Simulation summary

DFT-PBEsol run on GeSiO4 in I41md (remark: doubtful: it includes the strain energy of another functional's geometry) finished: heat of formation = -2.3 eV atom⁻¹
PET-OMat-S (machine-learned potential) run on rhombohedral ZnSnSe2 in R-3m, No. 166 finished: heat of formation = -0.4 eV atom⁻¹